- amorphous-phase In2O3, O atom (bonded to 4 In at 2.11 to 2.26 Å) (the higher in coupling of 2 such), defect-free, melt-quenched sample 6: LAK on r2SCAN geometries (remark: such values missed their lab check; a learned potential made the glass) C_Q(¹⁷O) -0.98 MHz
- amorphous phase of In-Ga-Zn-O with 1:3:6 cation stoichiometry, O atom (bonded to 1 Ga and 2 Zn; 3.14 Å from the defect) at an O vacancy holding one H (charge +1; as H on metal; the missing O was bonded to 1 Ga and 3 Zn; nearest metals Ga at 1.8 Å, Zn at 2.0 Å, Zn at 2.3 Å, Zn at 2.8 Å and Ga at 3.4 Å): r2SCAN (remark: such values missed their lab check; a learned potential made the glass) C_Q(¹⁷O) 5.32 MHz, asymmetry parameter η of the electric field gradient tensor 0.45
- amorphous ternary oxide containing indium and gallium in a mole ratio of 1 to 2, O atom (bonded to 2 In and 1 Ga; 3.99 Å from the defect) at interstitial H (charge +1; as a hydroxyl; nearest metals Ga at 2.3 Å, Ga at 2.7 Å, In at 2.7 Å, Ga at 2.8 Å and Ga at 2.9 Å): HSE06 on r2SCAN geometries (remark: such values missed their lab check; a learned potential made the glass; includes a lasting rearrangement of the glass) C_Q(¹⁷O) 4.86 MHz
- amorphous phase of In-Ga-Zn-O with 3:1:1 cation stoichiometry, O atom (bonded to 3 In; 2.14 Å from the defect) at interstitial H (charge -1; as a hydroxyl; nearest metals Ga at 2.5 Å, In at 2.6 Å, In at 2.6 Å, Ga at 2.6 Å and In at 3.1 Å): HSE06 on r2SCAN geometries (remark: such values missed their lab check; a learned potential made the glass; metals trap two of the electrons, and in HSE06 such forms are almost never as stable as charge +1) C_Q(¹⁷O) 4.44 MHz
- amorphous phase of In-Ga-Zn-O with 1:1:2 cation stoichiometry, O atom (bonded to 2 In and 1 Zn at 1.97 to 2.16 Å), defect-free, melt-quenched sample 8: LAK on r2SCAN geometries (remark: such values missed their lab check; a learned potential made the glass) C_Q(¹⁷O) 3.50 MHz
- amorphous ternary oxide containing indium and gallium in a mole ratio of 1 to 5, O atom (bonded to 1 In and 2 Ga; 2.66 Å from the defect) at an O vacancy holding two H (charge 0; as two H on metals; the missing O was bonded to 1 In and 2 Ga; nearest metals Ga at 2.0 Å, In at 2.0 Å, Ga at 2.4 Å, Ga at 3.0 Å and Ga at 3.2 Å): HSE06 on r2SCAN geometries (remark: such values missed their lab check; a learned potential made the glass) C_Q(¹⁷O) 4.69 MHz
- amorphous phase of In-Ga-Zn-O with 1:4:1 cation stoichiometry, O atom (bonded to 2 In and 1 Ga; to 2 In and 2 Ga without the defect; 2.94 Å from the defect) at an O vacancy holding one H (charge +1; as H on metal; the missing O was bonded to 1 In, 2 Ga and 1 Zn; nearest metals Ga at 1.8 Å, In at 2.3 Å, Ga at 2.8 Å, Zn at 2.9 Å and Zn at 3.2 Å): r2SCAN (remark: such values missed their lab check; a learned potential made the glass) C_Q(¹⁷O) -3.43 MHz, asymmetry parameter η of the electric field gradient tensor 0.65
- amorphous Ga2O3, O atom (of a hydroxyl; neighbours Ga at 1.98 Å (which has 5 O), Ga at 2.01 Å (5 O); H at 0.970 Å; 0.97 Å from the defect) at interstitial H (charge -1; as a hydroxyl; nearest metals Ga at 2.4 Å, Ga at 2.5 Å, Ga at 2.8 Å, Ga at 3.0 Å and Ga at 3.0 Å): r2SCAN (remark: such values missed their lab check; a learned potential made the glass; metals trap two of the electrons; includes a lasting rearrangement of the glass; the sign means little, as η is near 1) C_Q(¹⁷O) 6.89 MHz, asymmetry parameter η of the electric field gradient tensor 0.87